Computed values

With B3LYP-D4/C-PCM with no outer waters, we obtain for aqueous [Sr(C2O4)(OH)(H2O)5]⁻ (distorted dodecahedral, singlet, ligand bound by 2 carboxyl O; ligand, in any protonation state: oxalate) a shortest Sr–O bond distance to the ligand's carboxyl O of 2.557 Å, a d$_{max}$(Sr–O_carboxyl) of 2.575 Å, a Sr–OH distance of 2.489 Å, a shortest Sr–O(water) distance of 2.631 Å and a greatest strontium–oxygen bond length to an aqua ligand of 2.847 Å.

Calculations on Sb in place of Si at the coincidence-lattice heterointerface of C54 TiSi$_2$(001) and body-centred cubic Ta(110) (one solute atom per 1.18 nm², matched at 6:15 surface cells, rotated by 10.7°, Ta strained by 1.6% and 0.2%, with a the shortest axis and c the longest) with RPBE (remark: the same calculation in r2SCAN missed its lab check; an idealized interface, with no sites tried inside the Ta; the conductor would break within itself first) yield a Rice-Wang ΔW$_{sep}$ per solute, solute retained on the cleaved Ta surface (< 0 embrittling) of -1.25 eV.